compound & symmetry & system & method & result \\
\hline
Co4PdAl5 & P4/mmm & (101) surface, 5.5 Å film & LDA+SOC & mean density of states in a window of roughly ±0.2 eV centred on EF 0.985 states/eV per atom; maximum atom-resolved spin moment 1.312 μ_B; maximum absolute local orbital moment 0.112 μ_B \\
orthorhombic Pt5NiGeSi2 & Amm2 & - & r²SCAN & lattice parameter along the a axis 3.562 angstrom; b-axis length 11.50 angstrom; lattice parameter c 6.382 angstrom; density ρ 14.77 g/cm^3; nearest-neighbor distance averaged over all atoms 2.391 angstrom; minimum distance between any two atoms 2.314 angstrom \\